* half-Heusler SnAuMg: r2SCAN meta-GGA L* 59, CIELAB a* (+ red, − green) 39, CIELAB yellow-blue coordinate b* -15, C* 42
* CaMnP4O12 in C2/c: r2SCAN+U ΔE_hull 1 meV per atom, mass density 2.83 g/cm³
* C18H15Cl2NO3 in P-1, #2: r2SCAN+rVV10 n(N 2p) per atom summed over filled states 3.5, barycentre of the filled part of the N 2p band referenced to the valence band edge Ev -3.23 eV, n(Cl 3p) per atom summed over filled states 5.1, barycentre of the filled part of the Cl 3p band referenced to the valence band edge Ev -3.03 eV
* AgAuF4 in Fddd: r2SCAN meta-GGA stiffness coefficient c44 11.2 GPa, stiffness coefficient c55 13.5 GPa, stiffness coefficient c66 10.1 GPa
* Al3Si in Pm-3m, #221: r2SCAN meta-GGA orbital-resolved DOS at EF for Al 3p (eV⁻¹ per Al atom) 0.24, orbital-resolved DOS at EF for Si 3p (eV⁻¹ per Si atom) 0.19
* Ba2NbF8 in Cm: r2SCAN meta-GGA electron effective mass for density of states calculations 16 m_e, effective conduction band density of states (300 K) 1.5e+21 cm⁻³, splitting between the lowest CB and the next like-spin CB 0.46 eV, valence band DOS mass 21 m_e, effective valence band density of states (300 K) 2.5e+21 cm⁻³
* WMo9 in P4/mmm: r2SCAN meta-GGA E_form 0.0 eV atom⁻¹
* Be(NH3)4Cl2 in Pna21: HSE06 hybrid DFT calculated Eg (direct) 6.32 eV, calculated energy gap including spin-orbit interaction 6.29 eV